formula, symmetry, system, theory, result
W3S4Se2, -, sheet, HSE06, calculated lowest direct band-gap energy E_dir 2.416 eV
Pb2SnTiO6, R3m, -, B3LYP, calculated electronic band gap 4.2 eV
Cd5HgS3Se3, Cm, -, Stillinger-Weber (force field), atomic volume 26 Å3/atom
ScBN2, I41/amd, 5 GPa, PBEsol, H − H(P3m1) -86.81 meV per atom